[r2SCAN+rVV10] C6H8AgN3O2 (space group P21, #4): distance to the next valence band = 0.00 eV